Calculated properties

chalcopyrite zinc germanium phosphide (space group I-42d), ε_biax = -1.5% in the (110) plane by PET-OMat-S (machine-learned potential) => E(ε) − E(0) 4.776 meV per atom, half-trace of the in-plane stress tensor (compression negative) -2.542 GPa
Cd3Zn3SeTe5 (space group P3m1) by Stillinger-Weber (force field) (remark: without LO-TO splitting) => highest phonon wavenumber at q = 0 (without LO–TO splitting) 288 cm-1
Sr2ScO3F (space group P4/nmm) by WC => electron effective mass m* 0.46 mₑ
Ti2NbN3 (space group Immm), -2% biaxial strain in the (010) plane by optB88-vdW => average volume per atom 9.8 Å³/atom
Nb4Zn3 (space group P6/mmm) by DFT (PBEsol) => wavenumber of the lowest-lying optical phonon at the Brillouin zone centre (negative if imaginary) 131.8 cm-1
CrCu5 (space group C2/m) by mTASK => density of electronic states g(E) within roughly 0.4 eV on either side of the Fermi level 0.301 states/eV per atom, max. atomic spin moment m_s 3.980 μB
PbNiO3 (space group Pm-3m) by HSE12s => wavenumber of the lowest-lying optical phonon at the Brillouin zone centre (negative if imaginary) -60.20 cm-1
Sr2CaB6O12 (space group R-3), on the lattice of Ba2CaB6O12 by DFT (r2SCAN) => absorption edge at α = 10 μm⁻¹ 7.336 eV, optical reflectance for 589 nm light 5.933 %, refractive index at 589 nm 1.644, imaginary refractive index (589 nm) 0.000, refractive index at 193 nm 1.930, imaginary refractive index (193 nm) 0.044
Zr3ZnN2 (space group P63/mmc) by DFT (r2SCAN) => crystal density 6.837 g/cm^3, mean distance to the closest neighbouring atom 2.367 Å, lattice parameter a 3.293 Å, length of lattice vector c 18.99 Å, Zr-site bond distance averaged over the first neighbor shell 2.285 Å
Cr2TaHfC4 (space group P2/m) by hybrid DFT (HSE06) (remark: not the ground state) => net spin moment 0.61 μ_B/atom
SrNi3B (space group Imma) by hybrid DFT (HSE06) => ΔE_f -0.17 eV/atom
CsRbLa2O4 (space group P-6m2) by DFT (PBEsol) => transverse sound velocity v_t of the polycrystalline aggregate 2.336 km s⁻¹, Debye temperature Θ_D from the average sound velocity 287.0 K
chalcopyrite CdGeP2 (space group I-42d), I-4 order by hybrid DFT (HSE06) => computed VBM–CBM gap 1.79 eV; vs experiment: CdGeP2 (chalcopyrite, I-42d): band gap 1.72 eV (298 K, direct)
elpasolite cesium sodium scandium chloride by mBEEF => computed VBM–CBM gap 4.51 eV
C2N4O4Te3 (space group C2/c), +1.2% [010] uniaxial strain by r2SCAN+D3(BJ) => E(ε) − E(0) 0.347 meV per atom, tension-positive uniaxial stress 0.556 GPa
Ta2NbRu3 (space group P4/mmm), at 10 GPa by DFT (LDA) => density of electronic states g(E) within roughly 0.2 eV on either side of the Fermi level 0.736 states/eV per atom
Sc5Co4Cu (space group P4/mmm) by PBEsol+SOC => density of electronic states g(E) within roughly 0.2 eV on either side of the Fermi level 0.526 states/eV per atom
cubic potassium manganese chloride, ε_biax = -3% in the (111) plane by DFT (r2SCAN) => net spin moment 0.00 μ_B/atom
ZrTi2PdNi3P4 (space group Pm) by DFT (r2SCAN) => density of electronic states g(E) within roughly 0.4 eV on either side of the Fermi level 0.399 states/eV per atom
CdLa2MnO6 (space group R3), R3 ordering, 57% unlike pairs by AM05 => max. atomic spin moment m_s 2.699 μB
Au2SnSb (space group P4/mmm) by DFT (r2SCAN) => ΔE_f -0.07 eV/atom
Zr6FeCd5 (space group Immm), on the lattice of Zr6FeZn5 by DFT (PBEsol) => computed VBM–CBM gap 0.00 eV
W3Ag2Ni (space group P4/mmm) by hybrid DFT (HSE06) => elastic constant C33 298.3 GPa, elastic constant C44 111.5 GPa, Poisson's ratio (Hill) 0.360, polycrystalline longitudinal sound velocity 4.564 km s⁻¹, transverse sound velocity v_t of the polycrystalline aggregate 2.136 km s⁻¹, Debye temperature Θ_D from the average sound velocity 289.6 K
In3Al3P2Sb3As (space group P1) by MACE-MPA-0 (machine-learned potential) => wavenumber of the lowest-lying optical phonon at the Brillouin zone centre (negative if imaginary) 51.79 cm-1